Computed values

According to PET-OMAD-S (machine-learned potential), neutral antisite ruthenium on the rhodium sublattice (next to 2 Pt, 4 Rh and 6 Ru) in PtRh4Ru5 in Pm, monoclinic (40-atom cell, from the pure elements) has a defect formation enthalpy ΔH_f of -0.01 eV.

According to DFT-PBEsol, a neutral Ge-on-Hf antisite in HfGe2 in Cmcm (30-atom cell, Hf-rich) has a defect formation enthalpy ΔH_f of 4.22 eV.

According to DFT-PBEsol, a neutral lanthanum monovacancy in Ga6AgLa in P4/mmm, tetragonal (32-atom cell, from the pure elements) has a defect formation enthalpy ΔH_f of 3.77 eV.

According to r2SCAN+rVV10, a neutral hafnium monovacancy (site 2 of 2) in NbZr2Hf2S10 in P3m1, trigonal (45-atom cell, from the pure elements) (remark: doubtful: it includes the strain energy of another functional's geometry) has a defect formation enthalpy ΔH_f of 7.83 eV.

At the DFT (r2SCAN) level, a neutral Ar interstitial in Sr2PdCu4Sb3 in P-4m2 (30-atom cell, from the pure elements) shows a defect formation enthalpy ΔH_f of 4.12 eV.

At the WC level, neutral interstitial phosphorus in Ga3P2As in C2/m, monoclinic (36-atom cell, from the pure elements) (remark: doubtful: it includes the strain energy of another functional's geometry) shows a defect formation enthalpy ΔH_f of 2.76 eV.

According to DFT (r2SCAN), a neutral Pt vacancy (8-fold site) in SrPt5 in P6/mmm (36-atom cell, Sr-rich) has a defect formation enthalpy ΔH_f of 1.30 eV.

At the DFT (r2SCAN) level, a neutral scandium monovacancy in Cr4TaSc in F-43m, cubic (24-atom cell, from the pure elements) shows a defect formation enthalpy ΔH_f of 5.19 eV.